Relaxed structures from a DFT study of Ti at the coincidence interface of Rh(111) with N-terminated wurtzite AlN(000-1)

They can include metastable forms and reference structures, such as a clean host or a free molecule. Learned potentials proposed many of the starting structures, and made any amorphous part.

A slab (Al36N36Rh83Ti, net moment 5.9 μB), relaxed in r2SCAN with the first 30 atoms held:
156
Lattice="8.0621 4.6547 0 -8.0621 4.6547 0 0 0 36.51" pbc="T T F"
N -0.891 1.541 13.892
N -3.589 3.099 13.892
N 1.785 3.099 13.892
N -6.266 4.657 13.892
N -0.891 4.657 13.892
N 4.484 4.657 13.892
N -3.578 6.196 13.892
N 1.796 6.196 13.892
N -0.902 7.754 13.892
Al -2.676 1.566 14.522
Al 2.699 1.566 14.522
Al -0.02 3.099 14.522
Al 5.354 3.098 14.522
Al -2.675 4.632 14.522
Al 2.699 4.632 14.522
Al 0.012 6.221 14.522
Al 2.667 7.753 14.522
Al 0.012 9.287 14.522
Rh -0.451 0.773 16.915
Rh -4.474 3.101 16.915
Rh -1.79 3.099 16.866
Rh 0.9 3.101 16.915
Rh 3.584 3.099 16.866
Rh -5.821 5.422 16.915
Rh -3.138 5.429 16.915
Rh -0.447 5.422 16.915
Rh 2.237 5.428 16.915
Rh 4.928 5.422 16.915
Rh -1.787 7.756 16.915
Rh 0.897 7.754 16.866
N 0.001 3.099 6.497
N -2.686 7.754 6.497
N 2.688 7.754 6.497
N -2.686 4.651 6.665
N 2.688 4.651 6.666
N -5.374 6.202 6.666
N 0.001 6.202 6.665
N 5.376 6.202 6.665
N 0.001 9.305 6.666
Al -0.857 1.613 6.997
Al -3.657 3.099 6.997
Al 1.717 3.099 6.997
Al -6.232 4.586 6.997
Al -0.857 4.586 6.997
Al 4.518 4.586 6.997
Al -3.544 6.267 6.997
Al 1.83 6.267 6.997
Al -0.97 7.754 6.997
N -0.9 1.537 8.941
N -3.571 3.099 8.941
N 1.804 3.099 8.941
N -6.275 4.661 8.942
N -0.9 4.661 8.941
N 4.474 4.661 8.941
N -3.588 6.192 8.941
N 1.787 6.192 8.941
N -0.883 7.754 8.942
Al 0.001 3.099 9.47
Al -2.686 4.65 9.5
Al 2.689 4.65 9.5
Al -5.373 6.203 9.5
Al 0.001 6.203 9.5
Al 5.376 6.203 9.5
Al -2.687 7.754 9.47
Al 2.688 7.754 9.47
Al 0.001 9.305 9.5
N 0 3.099 11.398
N -2.685 4.649 11.414
N 2.689 4.649 11.414
N -5.373 6.203 11.414
N 0.002 6.204 11.414
N 5.377 6.204 11.414
N -2.688 7.754 11.398
N 2.687 7.754 11.398
N 0.002 9.304 11.414
Al -0.892 1.547 11.974
Al -3.586 3.099 11.974
Al 1.788 3.099 11.974
Al -6.267 4.651 11.974
Al -0.893 4.651 11.975
Al 4.482 4.651 11.974
Al -3.58 6.202 11.974
Al 1.795 6.202 11.974
Al -0.899 7.754 11.974
Rh -3.126 2.306 19.095
Rh -0.442 2.341 19.093
Rh 2.251 2.306 19.095
Rh -7.188 4.647 19.091
Rh -4.48 4.65 19.104
Rh -1.812 4.647 19.093
Rh 0.893 4.649 19.105
Rh 3.561 4.647 19.092
Rh 6.269 4.649 19.104
Rh -3.13 6.995 19.092
Rh -0.437 6.962 19.096
Rh 2.246 6.995 19.092
Rh -1.787 1.547 21.277
Rh 0.893 1.547 21.272
Rh -5.829 3.88 21.281
Rh -3.14 3.865 21.278
Rh -0.455 3.879 21.286
Rh 2.233 3.865 21.278
Rh 4.92 3.88 21.281
Rh -4.472 6.199 21.284
Rh -1.794 6.201 21.273
Rh 0.9 6.201 21.277
Rh 3.578 6.2 21.279
Rh -0.454 8.524 21.284
Rh -0.452 0.759 23.461
Rh -4.479 3.099 23.48
Rh -1.793 3.098 23.483
Rh 0.89 3.098 23.482
Rh 3.577 3.099 23.481
Rh -5.83 5.426 23.48
Rh -3.148 5.431 23.462
Rh -0.453 5.422 23.482
Rh 2.245 5.431 23.461
Rh 4.925 5.426 23.481
Rh -1.795 7.748 23.48
Rh 0.893 7.748 23.481
Rh -3.133 2.326 25.688
Rh -0.451 2.328 25.686
Rh 2.23 2.326 25.687
Rh -7.169 4.65 25.688
Rh -4.482 4.65 25.688
Rh -1.788 4.646 25.687
Rh 0.886 4.645 25.686
Rh 3.58 4.65 25.689
Rh 6.268 4.65 25.688
Rh -3.138 6.976 25.688
Rh -0.452 6.97 25.687
Rh 2.236 6.975 25.688
Rh -1.782 1.568 27.864
Rh 0.878 1.569 27.865
Rh -5.826 3.873 27.858
Rh -3.113 3.875 27.864
Ti -0.452 3.873 27.949
Rh 2.21 3.874 27.864
Rh 4.923 3.873 27.858
Rh -4.485 6.202 27.857
Rh -1.783 6.178 27.865
Rh 0.879 6.178 27.864
Rh 3.581 6.201 27.858
Rh -0.451 8.526 27.857
Rh -0.455 0.775 30.011
Rh -4.494 3.094 30.004
Rh -1.789 3.101 30.026
Rh 0.881 3.102 30.027
Rh 3.587 3.095 30.003
Rh -5.82 5.416 30.003
Rh -3.136 5.42 30.011
Rh -0.453 5.414 30.026
Rh 2.228 5.42 30.013
Rh 4.914 5.417 30.003
Rh -1.8 7.762 30.003
Rh 0.893 7.761 30.003

A slab (Al36N36Rh83Ti, net moment 6.1 μB), relaxed in r2SCAN with the first 30 atoms held:
156
Lattice="8.0621 4.6547 0 -8.0621 4.6547 0 0 0 36.51" pbc="T T F"
N -0.891 1.541 13.892
N -3.589 3.099 13.892
N 1.785 3.099 13.892
N -6.266 4.657 13.892
N -0.891 4.657 13.892
N 4.484 4.657 13.892
N -3.578 6.196 13.892
N 1.796 6.196 13.892
N -0.902 7.754 13.892
Al -2.676 1.566 14.522
Al 2.699 1.566 14.522
Al -0.02 3.099 14.522
Al 5.354 3.098 14.522
Al -2.675 4.632 14.522
Al 2.699 4.632 14.522
Al 0.012 6.221 14.522
Al 2.667 7.753 14.522
Al 0.012 9.287 14.522
Rh -0.451 0.773 16.915
Rh -4.474 3.101 16.915
Rh -1.79 3.099 16.866
Rh 0.9 3.101 16.915
Rh 3.584 3.099 16.866
Rh -5.821 5.422 16.915
Rh -3.138 5.429 16.915
Rh -0.447 5.422 16.915
Rh 2.237 5.428 16.915
Rh 4.928 5.422 16.915
Rh -1.787 7.756 16.915
Rh 0.897 7.754 16.866
Ti 3.584 3.099 5.462
N 2.772 1.689 6.37
N 5.217 3.099 6.373
N 2.772 4.51 6.37
N -5.361 3.099 6.54
N -0.005 0.007 6.575
N -2.68 1.556 6.566
N -0.004 3.099 6.551
N -2.68 4.642 6.566
N -0.005 6.191 6.577
Al -3.563 3.099 6.938
Al -6.258 4.635 6.924
Al 1.805 6.217 6.925
Al -0.904 7.755 6.936
Al -0.911 1.587 6.955
Al -0.911 4.611 6.956
Al 1.651 3.099 7.138
Al 4.549 4.772 7.14
Al -3.513 6.081 7.14
N -6.255 4.683 8.881
N 1.807 6.169 8.881
N -0.929 7.754 8.883
N -0.892 1.544 8.954
N -3.583 3.099 8.952
N 1.808 3.099 8.987
N 4.472 4.638 8.988
N -0.892 4.654 8.954
N -3.59 6.215 8.988
Al -8.06 4.654 9.442
Al 0.002 6.199 9.443
Al 2.691 7.754 9.427
Al -2.675 1.568 9.487
Al -0.02 3.099 9.488
Al -2.675 4.63 9.487
Al 2.684 4.657 9.539
Al -5.378 6.196 9.539
Al -2.681 7.754 9.541
N 0.001 3.099 11.415
N -2.686 4.65 11.415
N 2.687 4.653 11.432
N -5.375 6.2 11.432
N 0.006 6.212 11.386
N 5.376 6.203 11.415
N -2.684 7.754 11.433
N 2.678 7.754 11.38
N 0.006 9.296 11.385
Al -0.891 1.54 11.96
Al -3.592 3.099 11.958
Al 1.783 3.099 11.983
Al -6.273 4.642 11.97
Al -0.891 4.658 11.96
Al 4.485 4.659 11.983
Al -3.577 6.194 11.983
Al 1.789 6.211 11.97
Al -0.886 7.754 11.973
Rh -3.124 2.305 19.094
Rh -0.442 2.341 19.094
Rh 2.251 2.306 19.091
Rh -7.187 4.647 19.093
Rh -4.48 4.649 19.105
Rh -1.813 4.647 19.094
Rh 0.895 4.649 19.105
Rh 3.562 4.646 19.092
Rh 6.269 4.649 19.105
Rh -3.13 6.996 19.092
Rh -0.437 6.96 19.094
Rh 2.246 6.995 19.094
Rh -1.787 1.545 21.281
Rh 0.89 1.544 21.277
Rh -5.83 3.88 21.281
Rh -3.141 3.866 21.281
Rh -0.454 3.879 21.281
Rh 2.234 3.865 21.278
Rh 4.919 3.879 21.278
Rh -4.473 6.201 21.278
Rh -1.792 6.198 21.277
Rh 0.902 6.2 21.281
Rh 3.58 6.204 21.278
Rh -0.454 8.52 21.281
Rh -0.455 0.767 23.485
Rh -4.482 3.101 23.486
Rh -1.795 3.096 23.475
Rh 0.895 3.095 23.474
Rh 3.58 3.096 23.482
Rh -5.827 5.426 23.474
Rh -3.139 5.427 23.474
Rh -0.448 5.421 23.486
Rh 2.238 5.423 23.474
Rh 4.92 5.422 23.474
Rh -1.796 7.749 23.474
Rh 0.892 7.751 23.476
Rh -3.136 2.318 25.682
Rh -0.45 2.324 25.683
Rh 2.239 2.323 25.683
Rh -7.165 4.647 25.683
Rh -4.483 4.647 25.674
Rh -1.798 4.647 25.683
Rh 0.891 4.649 25.674
Rh 3.581 4.646 25.683
Rh 6.269 4.649 25.674
Rh -3.141 6.976 25.683
Rh -0.453 6.98 25.682
Rh 2.234 6.972 25.683
Rh -1.792 1.538 27.855
Rh 0.904 1.551 27.855
Rh -5.818 3.87 27.855
Rh -3.147 3.871 27.854
Rh -0.448 3.879 27.855
Rh 2.265 3.855 27.894
Rh 4.894 3.854 27.894
Rh -4.484 6.233 27.894
Rh -1.808 6.206 27.856
Rh 0.886 6.193 27.854
Rh 3.579 6.185 27.856
Rh -0.455 8.534 27.855
Rh -0.452 0.768 30.009
Rh -4.485 3.094 30.01
Rh -1.797 3.096 30.014
Rh 0.886 3.097 29.986
Rh -5.829 5.419 29.985
Rh -3.14 5.415 29.986
Rh -0.455 5.423 30.01
Rh 2.228 5.426 29.985
Rh 4.928 5.425 29.985
Rh 0.891 7.749 30.014
Rh -1.791 7.754 29.985

A slab (Al36N36Rh84, net moment 2.7 μB), relaxed in r2SCAN with the first 30 atoms held:
156
Lattice="8.0621 4.6547 0 -8.0621 4.6547 0 0 0 36.51" pbc="T T F"
N -0.891 1.541 13.892
N -3.589 3.099 13.892
N 1.785 3.099 13.892
N -6.266 4.657 13.892
N -0.891 4.657 13.892
N 4.484 4.657 13.892
N -3.578 6.196 13.892
N 1.796 6.196 13.892
N -0.902 7.754 13.892
Al -2.676 1.566 14.522
Al 2.699 1.566 14.522
Al -0.02 3.099 14.522
Al 5.354 3.098 14.522
Al -2.675 4.632 14.522
Al 2.699 4.632 14.522
Al 0.012 6.221 14.522
Al 2.667 7.753 14.522
Al 0.012 9.287 14.522
Rh -0.451 0.773 16.915
Rh -4.474 3.101 16.915
Rh -1.79 3.099 16.866
Rh 0.9 3.101 16.915
Rh 3.584 3.099 16.866
Rh -5.821 5.422 16.915
Rh -3.138 5.429 16.915
Rh -0.447 5.422 16.915
Rh 2.237 5.428 16.915
Rh 4.928 5.422 16.915
Rh -1.787 7.756 16.915
Rh 0.897 7.754 16.866
N -2.687 4.651 6.497
N 2.688 4.651 6.496
N 0.001 9.305 6.497
N 0.001 3.099 6.665
N -5.374 6.203 6.665
N 0.001 6.202 6.666
N 5.376 6.202 6.665
N -2.686 7.754 6.665
N 2.688 7.754 6.665
Al -0.857 1.483 6.996
Al -3.545 3.164 6.996
Al 1.83 3.164 6.996
Al -6.345 4.651 6.996
Al -0.97 4.651 6.996
Al 4.405 4.651 6.996
Al -3.545 6.137 6.996
Al 1.83 6.137 6.997
Al -0.857 7.819 6.996
N -0.9 1.557 8.941
N -3.588 3.089 8.941
N 1.786 3.089 8.941
N -6.258 4.651 8.941
N -0.883 4.651 8.941
N 4.491 4.651 8.941
N -3.588 6.212 8.941
N 1.787 6.212 8.941
N -0.901 7.744 8.941
Al 0.001 3.099 9.499
Al -2.686 4.65 9.47
Al 2.689 4.65 9.47
Al -5.374 6.203 9.5
Al 0.001 6.203 9.5
Al 5.376 6.203 9.5
Al -2.687 7.754 9.499
Al 2.688 7.754 9.5
Al 0.001 9.305 9.47
N 0 3.099 11.414
N -2.686 4.649 11.398
N 2.689 4.65 11.398
N -5.373 6.204 11.414
N 0.002 6.204 11.414
N 5.376 6.204 11.414
N -2.688 7.754 11.414
N 2.687 7.754 11.414
N 0.002 9.304 11.398
Al -0.893 1.544 11.974
Al -3.584 3.101 11.974
Al 1.791 3.101 11.974
Al -6.27 4.653 11.974
Al -0.895 4.653 11.974
Al 4.479 4.653 11.974
Al -3.58 6.199 11.974
Al 1.795 6.199 11.974
Al -0.897 7.756 11.974
Rh -3.124 2.306 19.093
Rh -0.442 2.341 19.093
Rh 2.25 2.306 19.093
Rh -7.188 4.647 19.093
Rh -4.48 4.649 19.105
Rh -1.813 4.647 19.093
Rh 0.894 4.649 19.105
Rh 3.562 4.647 19.093
Rh 6.269 4.649 19.105
Rh -3.129 6.995 19.093
Rh -0.437 6.96 19.093
Rh 2.245 6.995 19.093
Rh -1.786 1.546 21.281
Rh 0.893 1.546 21.276
Rh -5.83 3.879 21.281
Rh -3.141 3.865 21.281
Rh -0.455 3.879 21.281
Rh 2.234 3.865 21.281
Rh 4.92 3.879 21.281
Rh -4.474 6.2 21.281
Rh -1.795 6.2 21.276
Rh 0.901 6.2 21.281
Rh 3.58 6.2 21.276
Rh -0.454 8.52 21.281
Rh -0.451 0.77 23.478
Rh -4.482 3.096 23.478
Rh -1.795 3.096 23.478
Rh 0.893 3.096 23.478
Rh 3.58 3.096 23.478
Rh -5.827 5.424 23.477
Rh -3.138 5.425 23.478
Rh -0.452 5.424 23.477
Rh 2.236 5.425 23.478
Rh 4.922 5.424 23.478
Rh -1.794 7.751 23.478
Rh 0.893 7.751 23.478
Rh -3.139 2.321 25.683
Rh -0.451 2.32 25.682
Rh 2.236 2.321 25.683
Rh -7.169 4.648 25.683
Rh -4.482 4.648 25.683
Rh -1.794 4.648 25.683
Rh 0.893 4.648 25.683
Rh 3.581 4.648 25.683
Rh 6.267 4.648 25.683
Rh -3.138 6.975 25.682
Rh -0.451 6.976 25.683
Rh 2.236 6.975 25.682
Rh -1.795 1.545 27.862
Rh 0.892 1.545 27.862
Rh -5.826 3.872 27.862
Rh -3.138 3.873 27.862
Rh -0.451 3.872 27.862
Rh 2.236 3.873 27.862
Rh 4.924 3.872 27.862
Rh -4.483 6.2 27.862
Rh -1.795 6.2 27.862
Rh 0.892 6.2 27.862
Rh 3.58 6.2 27.862
Rh -0.451 8.527 27.862
Rh -0.454 0.768 30.015
Rh -4.485 3.095 30.015
Rh -1.798 3.095 30.015
Rh 0.89 3.095 30.015
Rh 3.577 3.095 30.015
Rh -5.829 5.423 30.015
Rh -3.141 5.422 30.015
Rh -0.454 5.423 30.015
Rh 2.234 5.422 30.015
Rh 4.921 5.423 30.015
Rh -1.798 7.75 30.015
Rh 0.89 7.75 30.015

A slab (Al36N36Rh84Ti, net moment 2.9 μB), relaxed in r2SCAN with the first 30 atoms held:
157
Lattice="8.0621 4.6547 0 -8.0621 4.6547 0 0 0 36.51" pbc="T T F"
N -0.891 1.541 13.892
N -3.589 3.099 13.892
N 1.785 3.099 13.892
N -6.266 4.657 13.892
N -0.891 4.657 13.892
N 4.484 4.657 13.892
N -3.578 6.196 13.892
N 1.796 6.196 13.892
N -0.902 7.754 13.892
Al -2.676 1.566 14.522
Al 2.699 1.566 14.522
Al -0.02 3.099 14.522
Al 5.354 3.098 14.522
Al -2.675 4.632 14.522
Al 2.699 4.632 14.522
Al 0.012 6.221 14.522
Al 2.667 7.753 14.522
Al 0.012 9.287 14.522
Rh -0.451 0.773 16.915
Rh -4.474 3.101 16.915
Rh -1.79 3.099 16.866
Rh 0.9 3.101 16.915
Rh 3.584 3.099 16.866
Rh -5.821 5.422 16.915
Rh -3.138 5.429 16.915
Rh -0.447 5.422 16.915
Rh 2.237 5.428 16.915
Rh 4.928 5.422 16.915
Rh -1.787 7.756 16.915
Rh 0.897 7.754 16.866
Ti 3.583 3.098 5.457
N 2.777 1.701 6.363
N 5.22 3.111 6.371
N 2.776 4.521 6.371
N -0.006 0.008 6.516
N -5.359 3.099 6.516
N 0.001 3.105 6.54
N -2.681 4.654 6.539
N -2.672 1.572 6.626
N -0.006 6.19 6.626
Al -0.864 1.565 6.939
Al -3.582 3.135 6.939
Al -6.291 4.614 6.899
Al 1.852 6.223 6.935
Al -0.907 7.816 6.935
Al -0.938 4.576 6.98
Al 1.651 3.102 7.135
Al -3.508 6.081 7.135
Al 4.543 4.76 7.152
N -6.25 4.684 8.877
N 1.797 6.167 8.88
N -0.927 7.74 8.88
N -0.898 1.549 8.953
N -3.579 3.097 8.953
N 1.809 3.1 8.985
N 4.474 4.64 8.994
N -0.889 4.66 8.954
N -3.59 6.217 8.984
Al -5.373 3.106 9.418
Al -8.056 4.654 9.417
Al -2.672 1.572 9.496
Al -0.019 3.098 9.487
Al -2.677 4.633 9.487
Al 2.681 4.655 9.542
Al -5.38 6.192 9.534
Al -0.001 6.199 9.468
Al -2.679 7.749 9.542
N 0.001 3.1 11.414
N -2.685 4.651 11.414
N 2.687 4.653 11.432
N -5.374 6.201 11.431
N 0.006 6.211 11.395
N 5.376 6.203 11.42
N -2.683 7.754 11.432
N 2.678 7.752 11.376
N 0.005 9.296 11.376
Al -0.889 1.538 11.958
Al -3.593 3.099 11.958
Al 1.784 3.098 11.983
Al -6.275 4.642 11.965
Al -0.892 4.656 11.965
Al 4.485 4.659 11.985
Al -3.579 6.194 11.983
Al 1.791 6.212 11.974
Al -0.886 7.758 11.974
Rh -3.124 2.305 19.093
Rh -0.442 2.341 19.093
Rh 2.25 2.305 19.093
Rh -7.188 4.647 19.093
Rh -4.48 4.649 19.105
Rh -1.813 4.647 19.093
Rh 0.894 4.649 19.105
Rh 3.562 4.647 19.093
Rh 6.269 4.649 19.105
Rh -3.129 6.995 19.093
Rh -0.437 6.96 19.092
Rh 2.245 6.995 19.092
Rh -1.786 1.546 21.281
Rh 0.893 1.546 21.276
Rh -5.83 3.879 21.281
Rh -3.141 3.865 21.281
Rh -0.455 3.879 21.281
Rh 2.234 3.865 21.281
Rh 4.92 3.879 21.281
Rh -4.474 6.2 21.28
Rh -1.795 6.2 21.276
Rh 0.901 6.2 21.28
Rh 3.58 6.2 21.276
Rh -0.454 8.52 21.281
Rh -0.451 0.77 23.478
Rh -4.482 3.096 23.478
Rh -1.795 3.096 23.478
Rh 0.893 3.096 23.478
Rh 3.58 3.096 23.478
Rh -5.827 5.424 23.477
Rh -3.138 5.425 23.477
Rh -0.452 5.424 23.477
Rh 2.236 5.425 23.477
Rh 4.922 5.424 23.477
Rh -1.794 7.751 23.478
Rh 0.893 7.751 23.478
Rh -3.139 2.321 25.683
Rh -0.451 2.32 25.682
Rh 2.236 2.321 25.682
Rh -7.169 4.648 25.683
Rh -4.482 4.648 25.683
Rh -1.794 4.648 25.683
Rh 0.893 4.648 25.683
Rh 3.581 4.648 25.683
Rh 6.267 4.648 25.683
Rh -3.138 6.975 25.682
Rh -0.451 6.976 25.682
Rh 2.236 6.975 25.682
Rh -1.795 1.545 27.862
Rh 0.893 1.545 27.862
Rh -5.826 3.872 27.862
Rh -3.138 3.873 27.862
Rh -0.451 3.872 27.862
Rh 2.236 3.873 27.862
Rh 4.924 3.872 27.862
Rh -4.483 6.2 27.862
Rh -1.795 6.2 27.862
Rh 0.892 6.2 27.862
Rh 3.58 6.2 27.862
Rh -0.451 8.527 27.862
Rh -0.454 0.768 30.015
Rh -4.485 3.095 30.015
Rh -1.798 3.095 30.015
Rh 0.89 3.095 30.015
Rh 3.577 3.095 30.015
Rh -5.829 5.422 30.015
Rh -3.141 5.422 30.015
Rh -0.454 5.423 30.015
Rh 2.234 5.422 30.015
Rh 4.921 5.423 30.015
Rh -1.798 7.75 30.015
Rh 0.89 7.75 30.015
